Simulation summary

With DFT-r2SCAN, we obtain for Ca2PdAs2 [C2/m] an imaginary part of the interband dielectric function at 3 eV of 12 and an imaginary part of the interband dielectric function at 5 eV of 7.6.
With r2SCAN+rVV10, we obtain for C12H14I6N2 [P-1] an electron density-of-states effective mass of 6.2 m_e, an electron effective density of states (Nc) at 300 K of 3.8e+20 cm⁻³, an energy separation between the two lowest conduction bands of 0.37 eV, an effective mass of holes of 2.8 m_e, a density-of-states mass md* for holes of 2.9 m_e and a NV (300 K) of 1.2e+20 cm⁻³.
With DFT-r2SCAN, we obtain for ordered Pd3Te0.5Se0.5 [Amm2] a cell volume per atom of 16.5 Å³ per atom.
Calculations on Mg3Hf2TaN6 [C2/m] with DFT-r2SCAN yield a NN Ta–N separation of 2.14 Å, a NN Hf–N separation of 2.19 Å and a NN Mg–N separation of 2.22 Å.
With DFT-r2SCAN, we obtain for Ra2CaPuO6 [C2/m] an electron m* (∥ a) of 26 m_e and an effective mass of electrons along the crystallographic b axis of 46 m_e.
Calculations on ScPdAu [Cmcm] with DFT-r2SCAN yield a cell volume per atom of 17.8 Å³ per atom.
Calculations on Mn4Nb2O9 [P-3c1] with r2SCAN+U yield an average Mn Bader charge of 1.56 e, an average Nb Bader charge of 2.81 e and an average O Bader charge of -1.32 e.
With r2SCAN+U, we obtain for Cu2NiO4 [I41/a] an average spin moment per Ni atom including induced moments of 2 μB.
With DFT-r2SCAN, we obtain for TaRu2 [Pnma] a formation enthalpy of -0.32 eV atom⁻¹.
Calculations on LaRh2P2 [P4/nmm] with DFT-r2SCAN yield an unscreened intraband plasma energy of 3.25 eV, a minimum unscreened plasma energy over polarizations of 2.11 eV, a −ε′/ε″ (633 nm) of 0.01, an absorptance averaged over the solar spectrum in the opaque limit of 49 %, a luminous transmittance of a 10 nm thick film of 34 % and an average interband ε₂ between 800 and 2500 nm of 27.
Calculations on LaOs4B4 [P42/n] with DFT-r2SCAN yield an imaginary part of the interband dielectric function at 3 eV of 20 and an imaginary part of the interband dielectric function at 5 eV of 12.
With r2SCAN+rVV10, we obtain for La3PTe2 [C2/m] an EF-referenced center of mass of the occupied Te 5s partial DOS of -11.96 eV, a per-atom electron population of the occupied Te(5p) states of 4.4 and an EF-referenced center of mass of the occupied Te 5p partial DOS of -3.70 eV.
With DFT-r2SCAN, we obtain for La2MnRh3Ge4 [P-4m2] a density of states at the Fermi level of 0.60 per eV per atom.
Calculations on K5Pu3O12 [P-62m] with DFT-r2SCAN yield a μ_0M_s of 0.17 T and a spin polarisation P(EF) of 100 %.
With DFT-r2SCAN, we obtain for Ca6Rh2Au [Immm] a DOS at EF with SOC of 0.48 per eV per atom.
With DFT-r2SCAN, we obtain for Ca2CuGe [P21/m] a PDOS(EF) of calcium 3d orbitals per eV per atom of Ca of 0.36, a PDOS(EF) of copper 3d orbitals per eV per atom of Cu of 0.072, a PDOS(EF) of germanium 4s orbitals per eV per atom of Ge of 0.025 and a PDOS(EF) of germanium 4p orbitals per eV per atom of Ge of 0.58.
Calculations on the 193Ir Mössbauer spectrum of Y4IrGa3 [Pmm2] with DFT-r2SCAN yield an iridium isomer shift referenced to metallic iridium of 1.72 mm/s.
With DFT-r2SCAN, we obtain for TlClO4 [Pnma] a mh* (∥ c) of 1.6 m_e, a mh* along a of 1.9 m_e and a mh* along b of 9.6 m_e.
Calculations on Nb2Mn3Ir [P63/mmc] with DFT-r2SCAN yield an average Nb Bader charge of 0.90 e, an average Mn Bader charge of 0.03 e and an average Ir Bader charge of -1.88 e.
Calculations on Ba2CaCuGa2F14 [C2/c] with r2SCAN shifted to the HSE06 gap yield a threshold energy for direct absorption of 1 per micrometer of 7.61 eV, a theoretical energy difference ΔE (absorption onset minus band gap) of 2.40 eV, a threshold energy for direct absorption of 10 per micrometer of 8.60 eV, a direct absorption coefficient at 589 nm of 0.00 per μm and a limiting efficiency of a 0.5-micrometre-thick solar cell based on the direct absorption spectrum of 0.0 %.
Calculations on Th3AgC [Cmcm] with DFT-r2SCAN yield a PDOS(EF) of thorium 6d orbitals per eV per atom of Th of 0.79, a PDOS(EF) of thorium 5f orbitals per eV per atom of Th of 0.23, a PDOS(EF) of silver 4d orbitals per eV per atom of Ag of 0.054 and a PDOS(EF) of carbon 2p orbitals per eV per atom of C of 0.18.
With DFT-HSE06, we obtain for Sc6SeO12 [R-3] a theoretical band gap Eg of 4.55 eV.
With DFT-r2SCAN, we obtain for BaPdGeSi2 [I4mm] a dip position in the reflection spectrum of 600 nm and a reflectivity at the dip of 45 %.
Calculations on AgNi2AsO6 [R3] with r2SCAN+U yield a magnetization M of 0.00 μB/atom.
Calculations on Ta4Mo3 [R-3m] with DFT-r2SCAN yield a DOS at EF with SOC of 0.69 per eV per atom.
With DFT-r2SCAN, we obtain for CaLa5In4 [P4/mmm] a PDOS(EF) of calcium 3d orbitals per eV per atom of Ca of 0.53, a PDOS(EF) of lanthanum 5d orbitals per eV per atom of La of 0.91, a PDOS(EF) of lanthanum 4f orbitals per eV per atom of La of 0.097, a PDOS(EF) of indium 5s orbitals per eV per atom of In of 0.045 and a PDOS(EF) of indium 5p orbitals per eV per atom of In of 0.38.
Calculations on Ca5Cu2In [I4/mcm] with DFT-r2SCAN yield a K0 of 33 GPa.
With r2SCAN+rVV10, we obtain for TlCuOsCl6 [C2] a theoretical band gap Eg of 0.19 eV.
Calculations on Ba2Au7As [P-4m2] with DFT-r2SCAN yield an average interband ε₂ between 800 and 2500 nm of 35.
With DFT-r2SCAN, we obtain for Fe6Ge2N [P4/mmm] a PDOS(EF) of iron 3d orbitals per eV per atom of Fe of 0.52, a PDOS(EF) of germanium 4s orbitals per eV per atom of Ge of 0.052, a PDOS(EF) of germanium 4p orbitals per eV per atom of Ge of 0.23 and a PDOS(EF) of nitrogen 2p orbitals per eV per atom of N of 0.082.
Calculations on Li2Ca3N6 [Pmma] with DFT-r2SCAN yield an average Bader volume of Li of 3.0 Å^3, an average Bader volume of Ca of 13.4 Å^3 and an average Bader volume of N of 13.3 Å^3.
With DFT-r2SCAN, we obtain for Sc2Ti4In3C3 [C2/c] an electric field gradient (EFG) Vzz at scandium nuclei of 2.07 ×10²¹ V/m², an asymmetry parameter of the electric field gradient at Sc of 0.29, a magnitude of e²qQ/h at the Sc site of 11.0 MHz and a maximum scandium nuclear quadrupole resonance (NQR) frequency of 2.34 MHz.